[HSE06] TiMoNi2Zn2 (P-3m1): density of states within about 0.2 eV of the Fermi level = 0.188 states/eV per atom, shear modulus (Hill average) = 84.69 GPa, Young's modulus (Hill average) = 218.9 GPa, elastic constant C11 = 309.4 GPa, elastic constant C12 = 119.7 GPa, elastic constant C13 = 82.74 GPa
[TPSS] EuGe2-type calcium disilicide: density of states within about 0.2 eV of the Fermi level = 0.177 states/eV per atom, mean Fermi velocity = 6.537 10⁵ m/s
[GAM] C54 TiGe2 (Fddd): density of states within about 0.2 eV of the Fermi level = 0.384 states/eV per atom
[PBEsol] europium dicarbide (EuC2) (I4/mmm, tetragonal), +1% biaxial strain in the (001) plane (remark: doubtful: the average over energy may be far from the value at the Fermi level itself, and can even change the other way): density of states within about 0.2 eV of the Fermi level = 2.306 states/eV per atom, mean Fermi velocity = 0.657 10⁵ m/s, spin polarisation near the Fermi level = 94.63 %